Simulation summary

Within r2SCAN+rVV10, AlGeSbO6 (P42nm) is found to have a V/N of 9.8 Å³/atom.
Hf3SiO8 (I-42m) was studied in HSE, where its calculated E<sub>g</sub> (direct) equals 6.56 eV, its density ρ equals 9.07 g/cm^3 and its signed distance to the hull of all other phases (positive above) equals 65 meV/atom.
Cu<sub>4</sub>P<sub>2</sub>Sc (P4<sub>2</sub>/mnm, #136) was studied in r²SCAN, where its V/N equals 13.2 Å³/atom.
Within r²SCAN, a (210)-oriented Ni<sub>4</sub>VZr surface (F-43m, #216) is found to have a work function Φ of 3.97 eV.
Ni<sub>2</sub>RhSb<sub>2</sub>Te<sub>2</sub> (P-3m1, #164) was studied in r²SCAN, where its calculated E<sub>g</sub> equals 0.00 eV.
Within r²SCAN, N<sub>8</sub>Ti<sub>7</sub> (Cmmm, #65) is found to have a V/N of 9.9 Å³/atom.
V6MoSe14 (R3) was studied in r2SCAN+D4, where its modulus of rigidity equals 24 GPa and its modulus of elasticity in tension equals 61 GPa.
a (103)-oriented Co<sub>4</sub>FeMn<sub>3</sub> surface (P4/mmm, #123) was studied in r²SCAN, where its work function Φ equals 4.32 eV.
The (110) surface of FeAs2 (Pnnm) (no spin) was studied in r²SCAN, where its E<sub>surf</sub> equals 1.66 J/m2.
Within r²SCAN, a (11-26)-oriented Cu<sub>2</sub>NiTh surface (R-3m, #166) (non-spin-polarized) is found to have an E<sub>surf</sub> of 1.38 J/m2.
Within r²SCAN, the (10-11) surface of Ir3Te2Se6 (R-3) (remark: on the Se side of (10−11), C next to Ir, H to Se) is found to have a DFT-r2SCAN energy of side-by-side CH<sub>4</sub> dissociation products of 0.52 eV.
Within a learned potential, on slabs that it relaxed and DFT didn't, BiCs<sub>4</sub>KO<sub>3</sub>Ta (Cmc2<sub>1</sub>, #36) is found to have an area-weighted surface energy of the Wulff shape (MLIP-relaxed slabs, no DFT relaxation) of 0.20 J/m2, an area fraction of the dominant facet family in the Wulff shape (MLIP-relaxed slabs, no DFT relaxation) of 44 %, an equilibrium morphology flatness from MLFF-optimised slabs without DFT re-optimisation of 1.09, a Wulff shape elongation (MLIP-relaxed slabs, no DFT relaxation) of 1.19 and a Wulff shape sphericity (MLIP-relaxed slabs, no DFT relaxation) of 0.92.
AsBiS<sub>3</sub> (P2<sub>1</sub>/c, #14) was studied in r2SCAN+D4, where its ΔH<sub>f</sub> equals -0.27 eV/atom.
Hf<sub>2</sub>N<sub>8</sub>Zr<sub>5</sub> (R-3m, #166) was studied in r²SCAN, where its magnetic moment per atom equals 0.00 μB/atom.
Within r²SCAN, the (0001) surface of Ni5Al4Sb2 (P-3m1) (no spin) is found to have an E<sub>surf</sub> of 0.06 J/m2.
Within r2SCAN+rVV10, GeSc<sub>4</sub>Si<sub>2</sub>Te (Cmcm, #63) is found to have a bulk elastic modulus of 76 GPa.
Within r²SCAN, a (100)-oriented HfNO<sub>3</sub>Ta surface (P2<sub>1</sub>, #4) is found to have a r²SCAN adsorption energy E<sub>ads</sub> of molecularly adsorbed H<sub>2</sub> of -0.27 eV.
Within r²SCAN, Ba<sub>2</sub>IrSi<sub>3</sub> (P6/mmm, #191) is found to have a γ (most stable face and termination) of 0.53 J/m2.
Within PBE0, AlCsLiNaO<sub>3</sub> (Ama2, #40) is found to have a ΔH<sub>f</sub> of -2.12 eV/atom.
Within r²SCAN, a (10-14)-oriented B<sub>2</sub>CaHfO<sub>6</sub> surface (R-3, #148) is found to have an E<sub>surf</sub> of 0.98 J/m2.
Within r2SCAN+rVV10, a (001)-oriented AlInSb<sub>2</sub> surface (P-4m2, #115) is found to have an E<sub>surf</sub> of 0.78 J/m2.
Sc2HfFe5Co (P-3m1) was studied in r²SCAN, where its magnetic moment per atom equals 1.15 μB/atom.
Ir<sub>3</sub>PdSb<sub>4</sub> (P6<sub>3</sub>/mmc, #194) was studied in r²SCAN, where its density ρ equals 12.26 g/cm^3, its atomization energy per atom equals 4.74 eV/atom and its density of states at the Fermi level equals 0.46 per eV per atom.
Mg<sub>2</sub>NiSc (P4mm, #99) was studied in r²SCAN, where its density ρ equals 3.35 g/cm^3, its signed distance to the hull of all other phases (positive above) equals 34 meV/atom, its atomization energy per atom equals 3.23 eV/atom and its density of states at the Fermi level equals 0.55 per eV per atom.